DFT results

Q: What does DD-PBE0 on HSE06 geometries give for the Hᵢ-V_O associate in m-ZrO₂ (charge -2, spin 1/2, on the O site with 4 Zr at a mean 2.21 Å, about C1 symmetry, nucleus: Zr with 1 H at 2.07 Å and 6 O at 2.07 to 2.31 Å, 3.27 Å from the atom with the most spin)?
A: The ∫(ρ↑ − ρ↓) dV over the atom's Voronoi cell is 0.098 electrons.

Q: What does HSE06 on r²SCAN geometries give for a Zn atom (neighbours O at 1.94, 1.98, 2.06 and 2.10 Å; nearest metal Zn at 2.60 Å; 4.74 Å from the defect) at an O vacancy (charge +1; the missing O was bonded to 1 Ga and 2 Zn; nearest metals Ga at 1.8 Å, Zn at 2.1 Å, Zn at 2.2 Å, Ga at 2.9 Å and Ga at 3.3 Å) in amorphous ternary oxide containing gallium and zinc in a mole ratio of 1 to 1 (remark: not checked against measurements; a learned potential made the glass; the isotropic part lacks core polarization; this form is never the stable one in HSE06)?
A: The isotropic value of the ⁶⁷Zn hyperfine A tensor is 8.0 MHz, the smallest-magnitude principal value of the ⁶⁷Zn hyperfine tensor is 7.6 MHz, the intermediate-magnitude ⁶⁷Zn A-tensor principal component is 7.8 MHz and the zinc-67 principal hyperfine parameter A of largest magnitude is 8.6 MHz.